Simulation summary

intermetallic LuPdAl [Pnma, orthorhombic] (uniaxial strain ε = +3% along [001]) was studied in PET-OMAD-S (machine-learned potential), where its E_strain equals 4.937 meV atom⁻¹ and its uniaxial stress (+ tensile, − compressive) equals 2.696 GPa.
the strontium oxide SrO2 [Pnma, orthorhombic] (+1% (010) biaxial strain) was studied in PBEsol, where its E_strain equals 1.228 meV atom⁻¹ and its average of the two in-plane principal stresses (tension taken as positive) equals 1.275 GPa.